Formula & Symmetry & Case & Method & Remark & Result \\
\hline
(0001)-oriented β-Si$_{3}$N$_{4}$ with 6.0 NH$_{2}$ and 6.0 NH surface species per nm² & - & band of the bend of NH bonded to two Si (2 modes per cell) at the reacting site before the step Ru(dmbd)(CO)3 → Ru(dmbd)(CO)2* + CO (dmbd = 2,3-dimethylbutadiene), 1.5 nm² cell & r2SCAN+rVV10 & not checked against measurements & absolute IR intensity A per cell (E-field perpendicular to the surface) 25 km/mol \\
TiSi$_{2}$ (titanium silicide) & Fddd & randomly placed Co atoms on Ti sites, 2.9 per 100 lattice sites, or 9% of the Ti sites & LDA on PBEsol geometries & - & density of states at the Fermi level 0.38 states/(eV atom) \\